First-principles data

At the r2SCAN+rVV10 level, TlBi2Cl7 (space group P-1) shows a distance to the next valence band of 0.11 eV.
According to DFT (r2SCAN), orthorhombic ScZn2 (space group Imma, orthorhombic) (remark: metallic, and in good metals electrons carry most of the heat) has a bulk over shear modulus of 1.59, a longitudinal sound speed of 5.30 km/s, a transverse sound speed of 3.10 km/s, a mean sound speed of 3.44 km/s, a Debye temperature of 398 K and a minimum lattice thermal conductivity of 0.96 W/(m K).